formula; symmetry; case; method; remark; relative volume variation [%]
C20H14N2O8; #2; at 2 GPa; r2SCAN+D3(BJ); -; -8.605
ZnGaAlS4; #82; at 2 GPa; DFT-r2SCAN; -; -3.565
Fe5Pt3; I-4m2; at 1.5 GPa; DFT-PBEsol; -; -0.739
Mg2CuGaSe4; #82; at 6 GPa; DFT-HSE06; -; -8.434
B2Cl3I3; P-6; at 1 GPa; HSE06+D3; -; -16.64
MgCu2F12; #115; at 2 GPa; r2SCAN+D3(BJ); -; -4.959
MgPb2ZnS4; I-4; at 4 GPa; DFT-PBEsol; doubtful: the cells may differ in a second way, such as a distortion that only some of them made, so their differences needn't come from the stated change; -20.09
LaIrCoO6; P312; at 2 GPa; DFT-PBEsol; -; -1.304
Gd2MoO6; #121; at 12 GPa; DFT-PBEsol; -; -7.675
PbCdF4; #123; at 10 GPa; DFT-HSE06; -; -8.840
GeSi6C3; #160; at 3 GPa; r2SCAN+rVV10; doubtful: the cell's symmetry or starting geometry may have kept it from a lower structure; -4.574